| crystal | symmetry | system | method | remark | result |
|---|---|---|---|---|---|
| In₆P₃Sb₂As | C2/m, monoclinic | - | DFT (r2SCAN) | - | theoretical E_gap 0.00 eV |
| InYO₂ | P6₃/mmc, hexagonal | on the lattice of InBiO2 | SevenNet-0 (machine-learned potential) | - | lowest zone-centre optic mode frequency (negative when imaginary) -33.19 cm^-1 |
| thortveitite-type In2Ge2O7 | C2/m | +1.2% shear strain between [100] and [010] | DFT (r2SCAN) | - | total energy per atom referenced to zero strain 0.295 meV per atom; stress in shear 0.607 GPa |
| Hf₃Se₃S₂Te | P1, triclinic | - | r2SCAN+rVV10 | - | theoretical E_gap 0.71 eV |
| Mn₂NiPt₉ | P-3m1, trigonal | +2.4% biaxial strain in the (0001) plane, other dimensions held | DFT (r2SCAN) | - | lowest zone-centre optic mode frequency (negative when imaginary) -41.26 cm^-1 |
| ordered Ta₀.₂₅Nb₀.₇₅N | Cmm2, orthorhombic | - | DFT (PBEsol) | - | ΔHf -1.33 eV per atom |
| Ti₂TaN₃ | I4/mmm, tetragonal | - | PET-OMAD-S (machine-learned potential) | - | bulk modulus K 277 GPa |
| Al4AsSb3 | P3m1 | - | DFT (PBEsol) | without LO-TO splitting | ω_max(Γ) 352 cm^-1 |
| K₂AuCuSe₂ | C2/m, monoclinic | - | r2SCAN+D3(BJ)-ATM | without LO-TO splitting | ω_max(Γ) 315 cm^-1 |
| MgHgS2 | Pmc21 | - | hybrid DFT (HSE06) | - | ΔHf -0.88 eV per atom |
| CaAgAl₄Ge₂ | R-3m, rhombohedral | - | DFT (PBEsol) | without LO-TO splitting | ω_max(Γ) 300 cm^-1 |
| NiSn | P213 | - | hybrid DFT (HSE06) | - | lowest zone-centre optic mode frequency (negative when imaginary) 68.89 cm^-1 |